DFT results

monoclinic ordered GeSe0.5Te0.5 (Cm)
functional: DFT (LDA)
harmonic mean of the directional hole effective masses: 0.058 m_0

hexagonal uranium trioxide (UO3) (P6/mmm)
functional: rVV10
harmonic mean of the directional hole effective masses: 0.874 m_0
Hill shear modulus: 32.46 GPa
Young's modulus (Voigt–Reuss–Hill average): 92.25 GPa
C11: 278.4 GPa
C12: 275.2 GPa

monoclinic NbLuSr2O6 (C2/m)
functional: HLE16
remark: doubtful
harmonic mean of the directional hole effective masses: 2.883 m_0

triclinic C8H8N18O8 (P-1), (001) plane strained biaxially by +1%
functional: N12
harmonic mean of the directional hole effective masses: 5.953 m_0

rhombohedral Be4Mg3S3Te4 (R3m)
functional: DFT (r2SCAN)
harmonic mean of the directional hole effective masses: 0.486 m_0

orthorhombic SnPbSSe (Pmm2)
functional: r2SCAN+rVV10
remark: doubtful
harmonic mean of the directional hole effective masses: 0.201 m_0

monoclinic Ti2HfPb3O9 (Pm)
functional: DFT (LDA)
remark: doubtful
harmonic mean of the directional hole effective masses: 0.506 m_0

RbIBr6 (R-3m)
functional: HLE16
harmonic mean of the directional hole effective masses: 0.220 m_0
median photon energy hν for optical transitions: 1.327 eV

rhombohedral COTe (R3m), uniaxial [11-20] strain of -1%
functional: HSE06+D3
remark: doubtful
harmonic mean of the directional hole effective masses: 1.700 m_0

Sr2Ta2O7 (C2/m)
functional: SCAN+rVV10
remark: doubtful
harmonic mean of the directional hole effective masses: 1.850 m_0

tetragonal CrLiKO4 (I-4), +2% biaxial strain parallel to (001), zero out-of-plane strain
functional: DFT (r2SCAN)
remark: doubtful
harmonic mean of the directional hole effective masses: 6.188 m_0

hexagonal antimony pentachloride (SbCl5) (P63/mmc), at 0.5 GPa
functional: r2SCAN+D4
remark: doubtful
harmonic mean of the directional hole effective masses: 3.598 m_0